Computed values

We ran rev-vdW-DF2 on an ordered monolayer of the carboxylic acid C12H25NO2 (R-COOH → RCOO* + ½ H2, R = 11-aminoundecyl) on bare Ni(111) surface (2-molecule cell, 5.5 molecules/nm²) (remark: not checked against measurements; uncertain by about 0.2 μB) and found that its ΔM_spin of the FM slab upon adsorption is 0.2 μB per molecule.
When 5-atom Pd nanocluster on adsorbate-free beta-Si3N4(0001) (non-reacted adsorption configuration) is calculated with PBEsol (remark: the same calculation in r2SCAN+rVV10 missed its lab check; the surface is metastable, as it has a lower form), the E_upright/heaped − E_flat is 1.92 eV.
We ran r2SCAN with HSE06 band edges on yttrium replacing aluminum (YAl) in ordered Ga0.75Al0.25P (P-43m) (alloy with ordered site occupancies) and found that its only stable charge state q is 0.00 e.
We ran PBEsol ΔSCF on r2SCAN+rVV10 geometries on a Si atom (in Cl3Si; bonded to 3 Cl) of the adsorbed product of the step SiCl3* → SiCl2* + Cl* (earlier: Si2Cl6 dissociates at its bond to SiCl3; SiCl3 = trichlorosilyl) on bare α-Al2O3(0001) (coverage 0.73 per nm²) (remark: its lab check passed, but had no case like this; the product may have lower forms) and found that its Si 2p3/2 binding energy (referenced to the vacuum level of the adsorbate-free surface, calibrated to one measured line) is 107.15 eV.
We ran rev-vdW-DF2 on SiHCl3/PtSi(011) (b < a < c setting, Si-terminated) with 5.1 F/nm² preadsorbed (surface cell area 1.58 nm²) and found that its longest chlorine-silicon bond length in the adsorbate is 2.05 Å and its d_Si–H of the adsorbed species is 1.47 Å.
When the elementary step CH3CCHCCH2* → CH2CCHCCH2* + H* on the Al-terminated (100) surface of RuAl at a preadsorbed Al coverage of 7.4 nm⁻² (surface cell area 1.07 nm²) is calculated with RPBE//rev-vdW-DF2, the ETS − EIS, with the adsorbed reactant as initial state is 1.56 eV, the activation barrier for the back reaction starting from separately adsorbed products is 1.17 eV and the coverage-induced shift of the transition-state energy from its clean-surface value, both relative to the gas phase is 0.10 eV.
When a vacancy–oxygen defect pair (VIn–OP) in zinc blende InP (F-43m) (charge -2, C3v symmetry, atom: the defect's O, with 3 In as neighbours) is calculated with r2SCAN (remark: the cell may be too small), the on-site IFC along the stiffest principal axis (rest of the lattice fixed) is 9.45 eV/Å², the on-site IFC (intermediate axis, other atoms fixed) is 9.43 eV/Å² and the on-site force constant along the softest direction (all other atoms fixed) is 2.82 eV/Å².
We ran HSE06 on Al on La's site next to N on O's site in hexagonal La2O3 (P-3m1) (charge 0, spin 1/2, on the O site with 6 La at a mean 2.73 Å, about Cs symmetry) (remark: this charge is never the stable one) and found that its total net spin on aluminum atoms is 0.00 electrons, its total net spin on lanthanum atoms is 0.05 electrons, its total net spin on nitrogen atoms is 0.88 electrons and its total net spin on oxygen atoms is 0.07 electrons.